Computed values

Within r2SCAN, an In atom (bonded to 5 O; 3.47 Å from the defect) at interstitial H (charge +1; as a hydroxyl; nearest metals In at 2.6 Å, In at 2.6 Å, In at 2.9 Å, Ga at 3.1 Å and In at 3.1 Å) in amorphous InGaZnO4 of low density (5.24 g/cm³) (remark: not checked against measurements; a learned potential made the glass; without the cell's charged background, about 0.2 eV higher per unit of positive charge; with the core hole its sign may differ) is found to have an initial-state In 1s binding-energy shift (relative to its element's mean in the defect-free film) of 0.60 eV and an initial-state In 1s binding-energy shift (relative to the same atom without the defect) of 0.10 eV.
A surface O atom (bonded to Si, and to Si of the adsorbate; level with the adsorbate-free surface's top heavy atom) beside the adsorbed product of the step O-H* + SiH(NMe2)3 → O-Si(NMe2)3* + H2 on α-cristobalite SiO2(101) with 4.9 single silanols per nm² (coverage 0.61 per nm²) was studied in PBEsol ΔSCF on r2SCAN+rVV10 geometries (remark: its lab check passed, but had no case like this; the product may have lower forms), where its core-level O 1s binding energy (from the vacuum level of the adsorbate-free surface, calibrated to one measured line) equals 537.51 eV and its core-level O 1s binding-energy shift (relative to the substrate's own line) equals -0.43 eV.